YScCS (space group P6_3mc) by r²SCAN+SOC (remark: doubtful: it includes the strain energy of another functional's geometry) -> formation energy -1.55 eV/atom
RbTiSe2, (001) film, about 8 Å thick (on the ordered crystal's own axes), with Te for the outermost Se by SCAN+rVV10 -> ionization potential 4.63 eV